DFT results

Calculations on interstitial O near the interface of orthorhombic Hf0.5Zr0.5O2(100) on amorphous SiO2 (0.2 Å into the orthorhombic Hf0.5Zr0.5O2 from interface 1, bonded to 1 Hf + 2 Zr at charge +1, bonded to 1 Hf + 2 Zr at charge -2) with DFT-HSE06 (remark: one site in one model; a metastable level; the defect moves or rebonds away from this site; this method missed its lab check; includes rebonding) yield a vertical -1→-2 CTL above the VBM of o-Hf0.5Zr0.5O2 of 3.15 eV, an E_relax after vertical transition (-1 → -2) of 1.95 eV and a 1D configuration coordinate offset ΔQ, charge states -1/-2 of 7.1 amu^½ Å.